{"formula": "In5GaN4Sb2", "sg": "Cm", "case": "As atom occupying a N lattice site (site 3 of 4), 12.5% As", "xc": "r2SCAN meta-GGA", "DOS within ~0.4 eV of EF [states/eV per atom]": 0.123}
{"formula": "Au6Ag2Ge", "sg": "Cmmm", "xc": "r2SCAN+SOC", "cell volume per atom [Å3/atom]": 18}
{"formula": "Au2In3Sb", "sg": "P-4m2", "xc": "r2SCAN meta-GGA", "DOS within ~0.4 eV of EF [states/eV per atom]": 0.349}
{"formula": "MgLa3AlS7", "sg": "P63", "case": "Sb atom occupying a S lattice site (site 3 of 3), 1 in 14", "xc": "r2SCAN meta-GGA", "unit-cell edge length a [angstrom]": 10.33, "lattice constant c [angstrom]": 6.199, "mean nearest-neighbor distance dNN of the dopant site [angstrom]": 2.684, "atomic volume change ΔΩ/Ω0 [%]": 1.788}
{"formula": "stibnite Sb2S3", "experiment": "formation enthalpy = -36 kcal/mol (298 K)", "xc": "PBEsol+D3(BJ)", "remark": "doubtful: it includes the strain energy of another functional's geometry", "ΔEf [eV/atom]": -0.4}
{"formula": "Mn3In2Al", "sg": "P2/m", "xc": "BEEF-vdW", "magnetization M [μB per atom]": 1.5}
{"formula": "stannite Cu2ZnGeSe4", "sg": "I-42m", "case": "Li atom occupying a Zn lattice site, 1 in 4", "experiment": "undoped Cu2ZnGeSe4 (phase not stated): band gap = 1.63 eV (direct)", "xc": "HSE06 hybrid DFT", "computed widest gap in the density of states around EF [eV]": 0.948, "computed E_gap (HOMO-LUMO) [eV]": 0.000}
{"formula": "MnFeHfSi2", "sg": "I-4m2", "case": "(100) face, 5.5 Å film", "xc": "HLE17", "magnetization M [μB per atom]": 1.1}